First-principles data

crystal & symmetry & theory & energy of mixing from WMoSTe3 and WMoSeTe3 in the Imm2 structure [meV/atom] \\
\hline
monoclinic ordered W$_{0.5}$Mo$_{0.5}$Se$_{0.25}$S$_{0.25}$Te$_{1.5}$ & No. 8 & optB88-vdW & 0.338 \\